First-principles data

WMo2VSe8 (Pmm2), neutral W interstitial, 24-atom cell, from the pure elements; r2SCAN+rVV10 (remark: doubtful: it includes the strain energy of another functional's geometry); formation energy: 3.8 eV
Sr$_{2}$Pt$_{4}$Ga$_{3}$Sb (P$\bar{4}$m2), neutral Sb-on-Ga antisite (5-fold site), 30-atom supercell, elemental reference states; HSE (remark: doubtful: it includes the strain energy of another functional's geometry); formation energy: 0.2 eV
InGa$_{6}$Sb$_{7}$ (P1), neutral Ga vacancy (site 1 of 6), 28-atom supercell, elemental reference states; GGA-PBEsol (remark: doubtful); formation energy: 1.8 eV
YLuO$_{3}$ (R3c), neutral Y-on-Lu antisite, 30-atom supercell, elemental reference states; MS1 (remark: doubtful: it includes the strain energy of another functional's geometry); formation energy: -0.2 eV
Rb$_{2}$MoBr$_{5}$I (I4mm), neutral I-on-Br antisite (5-fold site), 36-atom supercell, elemental reference states; HSE (remark: doubtful: it includes the strain energy of another functional's geometry); formation energy: 0.5 eV
Cs4BeP2 (R-3m), neutral Cs vacancy (16-fold site), 28-atom cell, from the pure elements; mBEEF (remark: doubtful); formation energy: 1.5 eV
Pd$_{3}$SbO$_{8}$ (R$\bar{3}$m), neutral Sb-on-Pd antisite, 24-atom supercell, elemental reference states; HSE (remark: doubtful: it includes the strain energy of another functional's geometry); formation energy: -3.2 eV
ZrRu2Sn (Fm-3m), neutral Ru-on-Sn antisite, 32-atom cell, from the pure elements; PET-OMAD-S (machine-learned potential); formation energy: 3.3 eV
SrCa$_{2}$Pd$_{2}$ (P4/mbm), neutral Sr vacancy, 30-atom supercell, elemental reference states; r²SCAN; formation energy: 1.3 eV
Ga$_{2}$AlBP$_{4}$ (P3m1), neutral Ga vacancy (site 1 of 2), 32-atom supercell, elemental reference states; HSE (remark: doubtful: it includes the strain energy of another functional's geometry); formation energy: 4.5 eV
Ba$_{3}$ScHf$_{2}$O$_{9}$ (P$\bar{3}$m1), neutral Ba vacancy (site 1 of 2), 30-atom supercell, elemental reference states; MACE-MPA-0 (machine-learned potential); formation energy: 8.8 eV
La$_{2}$FePdO$_{6}$ (R$\bar{3}$), neutral Fe-on-La antisite, 30-atom supercell, elemental reference states; MS1 (remark: not the ground state; doubtful: it includes the strain energy of another functional's geometry); formation energy: 6.9 eV